First-principles data

Task: estimate the r²SCAN with HSE06 band edges result for scandium at the zinc position (Sc_Zn) in ordered ZnSe0.25S0.75 in P-43m (ordered structure, atoms exchanged with the bulk elements) (remark: not checked against measurements).
Answer: formation energy with the Fermi level at midgap -1.83 eV and equilibrium charge state for a mid-gap Fermi level 1 e

Task: estimate the HSE result for iron at the aluminum position (Fe_Al) in YAG (yttrium aluminium garnet) (24d site, coordinated by 4 O at 1.77 Å on average, elemental reservoirs) (remark: a hybrid suits this metal reservoir poorly; not checked against measurements).
Answer: formation energy with the Fermi level at midgap 3.69 eV, equilibrium charge state for a mid-gap Fermi level 0.00 e, energy of formation for net charge +2 with the electron chemical potential at the VBM 2.31 eV, energy of formation for net charge +1 with the electron chemical potential at the VBM 2.73 eV, energy of formation for net charge 0 with the electron chemical potential at the VBM 3.69 eV and energy of formation for net charge -1 with the electron chemical potential at the VBM 7.87 eV

Q: What does r²SCAN with HSE06 band edges give for bismuth at the lead position (Bi_Pb) in orthorhombic perovskite lead(II) zirconate in Pbam (Wyckoff 4h site, 8 O neighbours at 2.73 Å on average, chemical potentials of the pure elements) (remark: not checked against measurements)?
A: The formation energy with the Fermi level at midgap is 0.35 eV and the equilibrium charge state for a mid-gap Fermi level is 1 e.

Task: estimate the rev-vdW-DF2 with HSE06 band edges result for scandium at the zinc position (Sc_Zn) in dizinc stannate in P4_122 (site 4a, first shell 6 × O at 2.13 Å on average, μi = μi(elemental)) (remark: not checked against measurements).
Answer: formation energy with the Fermi level at midgap -5.85 eV and equilibrium charge state for a mid-gap Fermi level 1 e

Q: What does r²SCAN with HSE06 band edges give for Hf on Al's site in InAl3P4 in P-43m (an ordered alloy, with the pure elements as reservoirs) (remark: not checked against measurements)?
A: The formation energy with the Fermi level at midgap is 0.49 eV and the equilibrium charge state for a mid-gap Fermi level is 1 e.

Q: What does rev-vdW-DF2 with HSE06 band edges give for gold at the scandium position (Au_Sc) in ordered Sc0.125Al0.875N in Cm (ordered structure, atoms exchanged with the bulk elements) (remark: not checked against measurements)?
A: The formation energy with the Fermi level at midgap is 7.81 eV and the equilibrium charge state for a mid-gap Fermi level is -1 e.

Task: estimate the HSE result for interstitial C in B-Ta2O5 in C2/c (with the pure elements as reservoirs) (remark: a lower state may be missing; not checked against measurements).
Answer: formation energy with the Fermi level at midgap 0.23 eV

Q: What does rev-vdW-DF2 with HSE06 band edges give for platinum at the indium position (Pt_In) in ordered In0.125Al0.875N in Cm (ordered structure, atoms exchanged with the bulk elements) (remark: not checked against measurements)?
A: The formation energy with the Fermi level at midgap is 3.87 eV and the equilibrium charge state for a mid-gap Fermi level is 0.00 e.

Q: What does HSE give for palladium at the zinc position (Pd_Zn) in ordered Mg0.125Zn0.875Se in F-43m (chemically ordered alloy, 4b position with a first shell of 4 Se at a mean radius of 2.47 Å, each μ fixed at its elemental-phase value) (remark: a hybrid suits this metal reservoir poorly; not checked against measurements)?
A: The formation energy with the Fermi level at midgap is 2.35 eV, the equilibrium charge state for a mid-gap Fermi level is 0.00 e, the energy of formation for net charge +1 with the electron chemical potential at the VBM is 1.97 eV, the energy of formation for net charge 0 with the electron chemical potential at the VBM is 2.35 eV and the energy of formation for net charge -1 with the electron chemical potential at the VBM is 3.66 eV.

Q: What does HSE give for niobium at the titanium position (Nb_Ti) in rhombohedral barium metatitanate (atoms exchanged with reservoirs of the pure elements) (remark: a hybrid suits this metal reservoir poorly; not checked against measurements)?
A: The formation energy with the Fermi level at midgap is 0.05 eV, the equilibrium charge state for a mid-gap Fermi level is 1 e, the energy of formation for net charge +1 with the electron chemical potential at the VBM is -2.03 eV and the energy of formation for net charge 0 with the electron chemical potential at the VBM is 1.42 eV.

Q: What does rev-vdW-DF2 with HSE06 band edges give for erbium at the aluminum position (Er_Al) in ordered Ga0.875Al0.125As in F-43m (ordered structure, atoms exchanged with the bulk elements) (remark: the guest's 4f shell is frozen; not checked against measurements)?
A: The formation energy with the Fermi level at midgap is 0.34 eV and the equilibrium charge state for a mid-gap Fermi level is 0.00 e.

Task: estimate the r²SCAN+rVV10 with HSE06 band edges result for Si on Te's site in BiSbTe3 in P2/m (an ordered alloy, on the 2n site with 1 Sb + 2 Bi neighbours at a mean 3.04 Å, with the pure elements as reservoirs) (remark: an unsure finite-size correction; not checked against measurements).
Answer: formation energy with the Fermi level at midgap 1.99 eV and equilibrium charge state for a mid-gap Fermi level -2 e